First-principles data

MgRuNbO6 (P42nm) / r²SCAN / bulk modulus B: 188 GPa
monoclinic FrMn₂P₆O₁₈ (C2/m, no. 12) / r2SCAN+U / ΔE_f: -2.41 eV per atom